Formula, Space group, System, Functional, Remark, Result
RuSi, Pm-3m, "free-standing 0.43 nm diameter [111] nanowire, 6 atoms per repeat, as Ru3Si3", r²SCAN, "this method missed its lab check on elements' work functions; magnetic here, unlike the bulk, perhaps spuriously", electron work function 4.38 eV
CoAl, Pm-3m, "free-standing 0.8 nm thick (110) film, 4 atomic layers, with 8.9 Cl atoms/nm² adsorbed in an ordered layer on the top face", RPBE on rescaled PBEsol geometries, this method missed its lab check on elements' work functions, average work function of the top and bottom surfaces 4.83 eV
adlayer of CoCp on Co(0001), -, supercell area of 0.85 nm², rev-vdW-DF2, -, work function at a coverage of 1.2 per nm² 4.43 eV; average QTAIM (Bader) charge per adsorbate at 1.2 nm⁻² 0.09 e; work function at a coverage of 3.5 per nm² 4.01 eV; average QTAIM (Bader) charge per adsorbate at 3.5 nm⁻² -0.17 e; work function at a coverage of 4.7 per nm² 3.94 eV; average QTAIM (Bader) charge per adsorbate at 4.7 nm⁻² -0.24 e
Al(110) + 13.3 F/nm² (adsorbed on the bare surface), -, 0.90 nm² supercell, rev-vdW-DF2//r2SCAN+rVV10, "a rebuilt layer, which a real surface needn't reach; r2SCAN+rVV10 missed its lab check on level shifts", E_vac − EF 5.08 eV; change in surface work function compared with the surface before modification 0.82 eV
CN* on Mo(321), -, supercell area of 1.11 nm², rev-vdW-DF2, -, work function at a coverage of 0.9 per nm² 4.54 eV; average QTAIM (Bader) charge per adsorbate at 0.9 nm⁻² -1.45 e; work function at a coverage of 2.7 per nm² 4.72 eV; average QTAIM (Bader) charge per adsorbate at 2.7 nm⁻² -1.45 e; work function at a coverage of 5.4 per nm² 4.91 eV; average QTAIM (Bader) charge per adsorbate at 5.4 nm⁻² -1.35 e
NH3* on Rh(111), -, supercell area of 1.01 nm², rev-vdW-DF2, -, work function at a coverage of 4.0 per nm² 2.79 eV; average QTAIM (Bader) charge per adsorbate at 4.0 nm⁻² 0.10 e; work function at a coverage of 5.0 per nm² 2.60 eV; average QTAIM (Bader) charge per adsorbate at 5.0 nm⁻² 0.07 e; work function at a coverage of 6.0 per nm² 2.46 eV; average QTAIM (Bader) charge per adsorbate at 6.0 nm⁻² 0.04 e
Pd(111) + 15.3 H/nm² (adsorbed on the bare surface), -, 0.79 nm² supercell, rev-vdW-DF2//r2SCAN+rVV10, its electronic state is in doubt; r2SCAN+rVV10 missed its lab check on level shifts; r2SCAN+rVV10's magnetism here may be an artefact, E_vac − EF 5.54 eV; change in surface work function compared with the surface before modification 0.04 eV
adlayer of C2H5 on the Al-terminated (110) surface of Al3Ta, -, supercell area of 1.4 nm², rev-vdW-DF2, -, work function at a coverage of 0.7 per nm² 4.16 eV; average QTAIM (Bader) charge per adsorbate at 0.7 nm⁻² -0.72 e; work function at a coverage of 2.2 per nm² 4.38 eV; average QTAIM (Bader) charge per adsorbate at 2.2 nm⁻² -0.71 e; work function at a coverage of 2.9 per nm² 4.45 eV; average QTAIM (Bader) charge per adsorbate at 2.9 nm⁻² -0.70 e